## lanthanum chromium germanide (LaCrGe3) (space group P6_3/mmc, no. 194)
r²SCAN results
shear modulus G: 56 GPa
Young's modulus of elasticity: 136 GPa

## Mn2SiS4 olivine
r²SCAN results
maximum atomic magnetic moment μ_max: 4.34 Bohr magnetons
magnetization: 0.00 T
energy gain of the FM state over the most stable alternative spin configuration: -65 meV per magnetic atom